First-principles data

| formula | symmetry | system | theory | strain normal to the (0001) plane [%] |
|---|---|---|---|---|
| A7 Sb | - | under biaxial strain of -1% in the (0001) plane | PBEsol | 1.131 |
| WMoSTe3 | P3m1 | under biaxial strain of -1.2% in the (0001) plane | rev-vdW-DF2 | 0.575 |
| Sc2In2GaN5 | R3m | under biaxial strain of +0.5% in the (0001) plane | PBEsol | -0.253 |